Calculated properties

the reaction CH3CH2CH2* → CH3CH2CH* + H* on Si-terminated tetragonal MoSi2(112) | optB88-vdW//rev-vdW-DF2 (remark: not checked against measurements) | reaction energy at infinite separation of the adsorbed species 0.41 eV
fluorinated silicate glass (SiOF) containing 7 at.% F (Si₃₆F₈O₆₈ cell), one Ne atom, guest in the most stable position of one cell, its centre 3.12 Å from the nearest atom of the empty glass, nearest guest–host pair Ne–F at 3.14 Å | PBE0-D3(BJ) on r2SCAN+rVV10 geometries (remark: not checked against measurements; the glass is a bond-switching model) | binding energy of the dissolved species in the host (free gas as zero, negative if bound) -0.08 eV
wurtzite-type ZnO(10-10), clean surface, reaction ZnCl2* + N2H4(g) → ZnCl2(N2H4)* at a top Zn atom (originally bonded to 3 O), A = 1.34 nm² per surface cell | RPBE//r2SCAN+rVV10 (remark: not checked against measurements; a state may be metastable) | ΔE of ligand uptake -0.90 eV
one added water molecule (whole or as two hydroxyls) in amorphous In-Ga-Zn oxide (In:Ga:Zn = 3:2:1), mean over sites beside voids, Fermi level at the conduction band minimum, against water vapour | HSE06 (relaxed in HSE06) (remark: a learned potential made the glass; not checked against measurements, and a related check on crystals missed; without dispersion) | formation energy (charge 0, as two hydroxyls) -0.83 eV | formation energy (charge 0, as a whole molecule) -0.26 eV